First-principles data

Calculations on F diffusion along the Σ11 (113)[1-10] symmetric tilt grain boundary in bcc W with DFT (PBEsol) (remark: the same calculation in r2SCAN missed its lab check) yield an activation energy including any defect formation (along [1-10]) of 0.67 eV, an activation energy including any defect formation (along [33-2]) of 3.36 eV, an activation energy in the easiest direction minus the bulk's of -0.37 eV and an activation energy in the easiest direction minus the bulk's, plus the segregation energy of -3.68 eV.